First-principles data

We ran DFT-PBEsol on orthorhombic CaAu2Zn5 (Immm, orthorhombic) and found that its density of states N(E) averaged over approximately EF ± 0.2 eV is 0.374 states/eV per atom, its Voigt–Reuss–Hill shear modulus is 17.34 GPa, its Young's modulus E in the Hill approximation is 48.27 GPa, its Poisson's ratio (Voigt–Reuss–Hill average) is 0.391, its aggregate compressional wave velocity VP is 3.302 km/s and its transverse wave speed cT in a polycrystalline solid is 1.395 km/s.

In experiments on VB (Cmcm), the band gap is 0 eV (metallic, no gap). We ran DFT (LDA) on VB (I41/amd) and found that its calculated band gap is 0.00 eV.

When a neutral Al interstitial in Al3N2As (P3m1) (48-atom cell) is calculated with DFT-PBEsol, the density of states N(E) averaged over approximately EF ± 0.4 eV is 0.139 states/eV per atom.

We ran DFT (r2SCAN) on monoclinic Ta2W4Mo(010) (Cm, monoclinic) (thickness t = 6.7 Å) and found that its mean nearest-neighbour distance is 2.702 angstrom, its height difference between the highest and lowest nuclei in the film is 4.548 angstrom and its separation of the closest pair of atoms is 2.650 angstrom.

We ran optB88-vdW on substitutional W on the Ta site (W_Ta) in tetragonal Ta2VRh (P4_2/mmc, tetragonal) (sublattice concentration 1/16) (remark: doubtful: it includes the strain energy of another functional's geometry) and found that its ΔE_sub is 0.39 eV.

When the (010) surface of MgCoAs (Pnma) (7.9 Å film) is calculated with DFT-PBEsol, the work function Φ is 4.27 eV.

When a neutral vacant Mn site (Va_Mn) (site 1 of 4) in rhombohedral Hf3NbMn8 (R3m, rhombohedral) (36-atom supercell, referenced to the pure elements) is calculated with DFT-PBEsol, the formation energy is 2.64 eV.

We ran PET-OMat-S (machine-learned potential) on rhombohedral Mg3VRh4(10-10) (R-3m, rhombohedral) (thickness t = 6.2 Å) and found that its E_surf is 1.79 J/m².

We ran DFT (LDA) on a film with its surfaces parallel to the (110) planes of PdNi4 (around 9 Å thick, {100} surface in the parent cubic setting, substitutional Pt on the outermost Pd sites) and found that its magnetization M is 0.62 μB/atom.

We ran BEEF-vdW on the (100) surface of MoCr4 (I4/m) (9.7 Å film) (remark: doubtful: it includes the strain energy of another functional's geometry) and found that its E_surf is 3.28 J/m².

When orthorhombic Cu3SbTe4(010) (Pmn2_1, orthorhombic) (thickness t = 14.6 Å) is calculated with BEEF-vdW, the work function Φ is 5.15 eV.

When substitutional S on the O site (S_O) in rhombohedral SrB2MnO6 (R-3, rhombohedral) (sublattice concentration 1/24) is calculated with DFT-PBEsol, the ΔE_sub is 3.71 eV.

We ran r2SCAN+SOC on tetragonal Sc2IrPd3Si4 (P-4m2, tetragonal) and found that its density of states N(E) averaged over approximately EF ± 0.4 eV is 0.395 states/eV per atom.

We ran DFT-PBEsol on a film with its surfaces parallel to the (101) planes of TiAg (approximately 14 Å thick, with Cd on the outermost Ag sites) and found that its work function Φ is 4.19 eV.

When substitutional P on the S site (P_S) (next to 3 Al and 1 Zn) in cubic ZnAl5S8 (F-43m, cubic) (sublattice concentration 1/32) is calculated with DFT (r2SCAN), the density of states N(E) averaged over approximately EF ± 0.4 eV is 0.142 states/eV per atom.

We ran hybrid DFT (HSE06) on substitutional Y on the Sc site (Y_Sc) in orthorhombic ScRhGe (Pnma, orthorhombic) (sublattice concentration 1/8) and found that its ΔE_sub is 0.20 eV.

We ran rVV10 on SbSeO (C2) and found that its direction-averaged hole mass mh (harmonic mean) is 0.659 mₑ, its Voigt–Reuss–Hill shear modulus is 13.87 GPa, its Young's modulus E in the Hill approximation is 34.91 GPa and its Poisson's ratio (Voigt–Reuss–Hill average) is 0.258.

When tetragonal PtPd4Ni4(100) (I4/mmm, tetragonal) (thickness t = 8.0 Å) is calculated with DFT (r2SCAN), the density of states N(E) averaged over approximately EF ± 0.2 eV is 0.886 states/eV per atom, the spin polarisation of the electronic states near the Fermi level is -67.32 % and the largest atomic spin magnetic moment is 1.046 μ_B.

When a neutral vacant Ca site (Va_Ca) in tetragonal CaRu2P2 (I4/mmm, tetragonal) (calculated in a cell of 25 atoms) is calculated with optB88-vdW, the density of states N(E) averaged over approximately EF ± 0.4 eV is 0.363 states/eV per atom.

When the (100) surface of ZrSi2 (Cmcm) (7.3 Å film) is calculated with PET-OMAD-S (machine-learned potential), the E_surf is 1.97 J/m².

We ran HSE06+D3(BJ) on ZrPtSe2Te2 (Cm) and found that its density of states N(E) averaged over approximately EF ± 0.2 eV is 0.066 states/eV per atom.

When trigonal Pt4S4Se3Te (P3m1, trigonal) is calculated with rVV10, the unit-cell edge length a is 3.757 angstrom and the lattice parameter c is 20.67 angstrom.

When orthorhombic RuWO5(110) (Amm2, orthorhombic) (thickness t = 4.0 Å) is calculated with DFT-PBEsol (remark: doubtful: a missing or small moment may come from starting with too little spin, or none), the electron affinity is 6.76 eV.

We ran DFT (r2SCAN) on monoclinic Co3Pd2Ni5 (Cm, monoclinic) and found that its density of states N(E) averaged over approximately EF ± 0.4 eV is 1.062 states/eV per atom, its spin polarisation of the electronic states near the Fermi level is -73.37 % and its largest atomic spin magnetic moment is 2.115 μ_B.